{"compound": "Cr2P2O7", "space_group": "C2/m", "method": "hybrid DFT (HSE06)", "maximum atom-resolved spin moment [μ_B]": 3.721}
{"compound": "cubic Y4Ir7Pb6", "space_group": "Im-3m", "system": "uniaxially strained by +0.5% along [001]", "method": "r2SCAN+SOC", "near-Fermi-level density of states (DOS, window half-width ≈ 0.4 eV) [states/eV per atom]": 0.399}
{"compound": "hexagonal Hf6CdBi2", "space_group": "P-62m", "method": "DFT-PBEsol", "remark": "without LO-TO splitting", "highest optical phonon frequency at Γ [cm-1]": 214}
{"compound": "orthorhombic YNi2B2", "space_group": "Fddd", "system": "uniaxially strained by +2% along [001]", "method": "DFT (r2SCAN)", "longest Y–X distance (X = first-shell neighbor) [Å]": 3.572, "average lateral strain [%]": -0.832}
{"compound": "orthorhombic PtNi", "space_group": "Pmmn", "system": "uniaxially strained by +2% along [001]", "method": "DFT (r2SCAN)", "theoretical E_g [eV]": 0.00, "experiment": "unstrained Pt0.5Ni0.5 (alloy, disordered fcc, Fm-3m): band gap 0 eV (a metal, no gap)"}
{"compound": "cubic Ni3AuSe", "space_group": "Pm-3m", "method": "PET-MAD-S 1.6 (machine-learned potential)", "C11 [GPa]": 281.5, "C12 [GPa]": 41.79, "C44 [GPa]": -18.86}
{"compound": "tetragonal La2Pt4InPb3", "space_group": "P-4m2", "system": "lattice parameters set to La2Pt4InSn3 values", "method": "DFT (r2SCAN)", "remark": "doubtful", "near-Fermi-level density of states (DOS, window half-width ≈ 0.2 eV) [states/eV per atom]": 0.483}
{"compound": "ZrNiPdSi2", "space_group": "I-4m2", "method": "SevenNet-0 (machine-learned potential)", "lowest optical phonon frequency at Γ (imaginary shown as negative) [cm-1]": 116.9}
{"compound": "tetragonal MnPd5Sb", "space_group": "P4/mmm", "method": "DFT (r2SCAN)", "volume per atom [Å^3/atom]": 16.7}
{"compound": "monoclinic K2AgAuSe2", "space_group": "C2/m", "system": "lattice parameters set to K2AgAuS2 values", "method": "DFT-PBEsol", "B_0 [GPa]": 28}
{"compound": "orthorhombic PdSn", "space_group": "Pnma", "system": "uniaxially strained by -0.8% along [010]", "method": "DFT-PBEsol", "theoretical E_g [eV]": 0.00, "experiment": "unstrained PdSn (B31, Pnma): band gap 0 eV (a metal, no gap)"}
{"compound": "trigonal Sc6Sn2N", "space_group": "P-3m1", "method": "DFT-PBEsol", "theoretical E_g [eV]": 0.00}